Within PBEsol, orthorhombic NaMg₂AlSe₂S₂ (Fmm2) is found to have a bulk modulus of 41 GPa.
Within PET-MAD-S 1.6 (machine-learned potential), tetragonal CdBeHg₂Te₄ (I4̄2m) is found to have a bulk modulus of 43 GPa.
tetragonal Mn₃Fe₂Pd₂Ni₃ (P4mm) was studied in PBEsol, where its bulk modulus equals 184 GPa.
Mg2Y3Sc (P4/mmm) was studied in PBEsol, where its bulk modulus equals 43 GPa.
triclinic ordered Cd₀.₂Hg₀.₈Se₀.₆S₀.₄ (P1) was studied in Stillinger-Weber (force field), where its bulk modulus equals 58 GPa.
Co7Ag5Cu2 (P3m1) was studied in SevenNet-l3i5 (machine-learned potential), where its bulk modulus equals 142 GPa.
rhombohedral ordered Mg₀.₅Zn₁.₅GeO₄ (R3̄m) was studied in PBEsol, where its bulk modulus equals 183 GPa.
Within PET-MAD-S 1.6 (machine-learned potential), orthorhombic Pd₈CuSi₂ (Immm) is found to have a bulk modulus of 165 GPa.